Simulation summary

Within PBEsol on HSE06 geometries, the Mo_In–Oᵢ complex in bixbyite In₂O₃ (charge 0, spin 1/2, on the In site with 6 O at a mean 2.19 Å, about C1 symmetry, nucleus: In with 7 O at 2.14 to 2.30 Å, 3.52 Å from the atom with the most spin) is found to have a ¹¹⁵In nuclear quadrupole coupling constant of 123 MHz and an atomic spin population (Voronoi partitioning) of 0.008 electrons. The N_O–V_In complex in ZnGaInO₄ in P2/m (Ga and Zn ordered in rows, charge +1, spin 1/2, on the In site with 6 O at a mean 2.19 Å and the O site with 1 Ga and 3 In at a mean 2.15 Å, about C1 symmetry, nucleus: In with 6 O at 2.08 to 2.44 Å, 3.32 Å from the atom with the most spin) was studied in DD-PBE0 on HSE06 geometries, where its ¹¹⁵In nuclear quadrupole coupling constant equals 270 MHz and its atomic spin population (Voronoi partitioning) equals 0.009 electrons.